First-principles data

1. one Ta adatom on strained Ru(0001) (ε_xx = ε_yy = +3%): r2SCAN+rVV10 distance to the nearest Ru atom (at its lowest site) 2.39 Å, height above the clean surface's outermost atom (at its lowest site) 1.71 Å, Bader charge (at its lowest site) 0.87 e, magnitude of its Hirshfeld spin moment (at its lowest site) 0.01 μB, energy in the hcp hollow less that in the fcc hollow -0.471 eV